Computed values

Q: What does HSE give for a nearest-neighbor $\mathrm{Li_{Zn}}$–$\mathrm{Li_{Zn}}$ pair in InGaZnO$_{4}$ (P2/m) (Ga and Zn ordered in rows, charge -1, spin 1/2, about Cs symmetry, nucleus: Zn with 4 O at 1.96 to 2.03 Å, 4.11 Å from the atom with the most spin, mean of 2 alike)?
A: The ⁶⁷Zn quadrupolar coupling constant C$_{Q}$ is -7.64 MHz, the asymmetry parameter of the electric-field-gradient (EFG) tensor is 0.63, the site spin magnetisation (Voronoi-cell integration) is 0.001 electrons and the integrated d spin density inside the atomic PAW sphere is 0.001 electrons.

Q: What does HSE give for Zn on Si's site next to interstitial Co in diamond cubic Si (Fd-3m) (charge 0, spin 1/2, about Cs symmetry, nucleus: Zn with 4 Si at 2.29 to 2.60 Å and 1 Co at 2.40 Å, part of the defect, 2.4 Å from the atom with the most spin) (remark: the ground state is unsure; may be spin-contaminated; the sign means little, as η is near 1)?
A: The ⁶⁷Zn quadrupolar coupling constant C$_{Q}$ is 39.3 MHz and the asymmetry parameter of the electric-field-gradient (EFG) tensor is 0.93.

Q: What does HSE give for Si on Al's site next to Zn on Al's site in alpha-Al2O3 (R-3c) (charge +1, spin 1/2, about C1 symmetry, nucleus: Zn with 6 O at 1.92 to 2.24 Å, part of the defect, 2.07 Å from the atom with the most spin)?
A: The ⁶⁷Zn quadrupolar coupling constant C$_{Q}$ is -30.9 MHz, the asymmetry parameter of the electric-field-gradient (EFG) tensor is 0.28, the site spin magnetisation (Voronoi-cell integration) is 0.136 electrons, the atomic s spin population ρ$_{s}$ (PAW sphere) is -0.018 electrons, the l = 1 component of the spin population in the atom's PAW sphere is -0.018 electrons and the integrated d spin density inside the atomic PAW sphere is 0.173 electrons.

Task: estimate the HSE result for a nearest-neighbor $\mathrm{Ag_{Zn}}$–$\mathrm{V_{Zn}}$ pair in wurtzite ZnO (charge 0, spin 1/2, about Cs symmetry, nucleus: Zn with 4 O at 1.97 to 1.98 Å, 2.99 Å from the atom with the most spin).
Answer: ⁶⁷Zn quadrupolar coupling constant C$_{Q}$ -0.67 MHz, site spin magnetisation (Voronoi-cell integration) -0.003 electrons, atomic s spin population ρ$_{s}$ (PAW sphere) -0.001 electrons and l = 1 component of the spin population in the atom's PAW sphere -0.001 electrons

Task: estimate the HSE result for Zn on Ga's site next to interstitial Li in beta-Ga2O3 (C2/m) (charge +2, spin 1, on the Ga site with 4 O at a mean 1.84 Å, about Cs symmetry, nucleus: Zn with 4 O at 1.80 to 2.08 Å, 1 Ga at 2.50 Å and 1 Li at 2.50 Å, part of the defect, 2.99 Å from the atom with the most spin).
Answer: ⁶⁷Zn quadrupolar coupling constant C$_{Q}$ -49.3 MHz, asymmetry parameter of the electric-field-gradient (EFG) tensor 0.26 and site spin magnetisation (Voronoi-cell integration) -0.002 electrons